With HSE06, we obtain for Ag3Al [P63/mmc] a calculated electronic band gap of 0.00 eV. Calculations on Ag2CdGeS4 [I-4] (+2.25% biaxial strain in the (001) plane, other dimensions held) with MACE-MPA-0 (machine-learned potential) yield a lowest q = 0 optical phonon frequency ν_opt (minus sign if imaginary) of 36.52 cm-1. With PBEsol, we obtain for Pt₂CoSi₆ [P-3m1, #164] a D(E) averaged from about 0.2 eV below to about 0.2 eV above E_F of 0.181 states/eV per atom. With PBEsol, we obtain for AuCaSrSb [F-43m, #216] a volume per atom of 27.3 Å3/atom. With SevenNet-0 (machine-learned potential), we obtain for Al₃CuNiCo [P3m1, #156] ((11-20) plane strained biaxially by -0.8%) a volume per atom of 12.1 Å3/atom. Calculations on GeSb₂Te₄ [R3m, #160] (+0.75% [1-100]/[0001] shear strain) with r²SCAN+rVV10 yield a mean nearest-neighbour distance of 2.962 Å, a minimum first-shell distance around Ge of 2.813 Å and a longest Ge–neighbour distance in the first coordination sphere of 2.814 Å. Calculations on CuZrMg₂ [P4/mmm, #123] with mBEEF yield a volume per atom of 18.5 Å3/atom. Calculations on GaS [Fmm2, #42] with SevenNet-l3i5+D3(BJ) (machine-learned potential) (remark: without LO-TO splitting) yield a highest phonon wavenumber at q = 0 (without LO–TO splitting) of 332 cm-1. As measured, GaS (β, P63/mmc) has a highest zone-centre phonon of 360.7 cm⁻¹ (293 K, A1g, Raman-active modes, Raman scattering).